DFT results

With DFT (PBE), we obtain for Ge2CO6 (C222) an electron effective mass of 0.49 m_0.
Calculations on Ga2In2SSe3 (P3m1) with PBE+D3(BJ) yield an electron effective mass of 0.11 m_0.
With DFT (PBEsol), we obtain for NaMnO2 (sodium manganese(III) oxide) (P-1) (remark: doubtful) an electron effective mass of 1.90 m_0.
Calculations on MgSiN2 (magnesium silicon nitride) (R3m) with AM05 yield an electron effective mass of 0.26 m_0.
Calculations on Si2C3 (I-4m2) (under uniaxial strain of +1.2% in the [001] direction) with LAK yield an electron effective mass of 0.39 m_0.
With GLLB-SC, we obtain for CdBeNCl (P3m1) an electron effective mass of 0.27 m_0.
Calculations on ZnMnSSe (Cm) with DFT (LDA) yield an electron effective mass of 0.19 m_0.
With rSCAN, we obtain for BaPbHfZrO6 (Pmmm) (+2% uniaxial strain along [010]) (remark: doubtful) an electron effective mass of 0.71 m_0.